First-principles data

Within SevenNet-0 (machine-learned potential), CaNi4PbSi2 in P-6m2, #187 is found to have a lowest ω_opt(Γ) (< 0 if imaginary) of 51.30 cm^-1.
HfFeCoNi in Pmm2, #25 was studied in MACE-MPA-0 (machine-learned potential), where its lowest ω_opt(Γ) (< 0 if imaginary) equals 112.4 cm^-1.
Within PET-OMat-S (machine-learned potential), CuGaAl in R-3m is found to have a lowest ω_opt(Γ) (< 0 if imaginary) of 60.88 cm^-1.
Within DFT-PBE, HfSi2O6 in C2 is found to have a lowest ω_opt(Γ) (< 0 if imaginary) of 70.79 cm^-1 and an ε∞ (isotropic average) of 2.592.
Within PBE+D3(BJ), HfTaSe4 in P2/m, #10 ((100) biaxial strain, ε = +1.2%) is found to have a lowest ω_opt(Γ) (< 0 if imaginary) of 74.49 cm^-1.
KNbSe2 in P6_3/mmc, #194 was studied in PET-OMAD-S (machine-learned potential), where its lowest ω_opt(Γ) (< 0 if imaginary) equals 39.63 cm^-1.
Within optB88-vdW, Y4Bi3Sb in Pm-3m (+4.5% shear strain between [110] and [001]) is found to have a lowest ω_opt(Γ) (< 0 if imaginary) of 50.91 cm^-1.
rock-salt LiCl in Fm-3m (+2% biaxial strain in the (001) plane, other dimensions held) was studied in PET-MAD-S 1.6 (machine-learned potential), where its lowest ω_opt(Γ) (< 0 if imaginary) equals 145.6 cm^-1.